an unsupported (0001) nanosheet of 6 cation layers taken from the wurtzite polymorph of GaN (P6_3mc) (2×2 cell, with 1 × (NH2⁻ added on the positive face and H⁺ added on the negative face) per 35 Å² cell) was studied in r²SCAN+rVV10 (remark: not checked against measurements; unsure, as the film's gap is nearly or fully closed in r2SCAN+rVV10; only metastable; rough), where its singlet-to-triplet excitation energy equals -0.5 eV.